Simulation summary

GGA-PBEsol run on trigonal ordered Cd0.5Zn0.5S0.5Se0.5 (P3m1, No. 156) finished: E_form = -0.65 eV atom⁻¹